At the DFT (PBEsol) level, AuCuAlInTe4 [C2] shows an enthalpy of mixing ΔH_mix from the I-4 end members AuCuIn2Te4 and AuCuAl2Te4 of 5.632 meV atom⁻¹.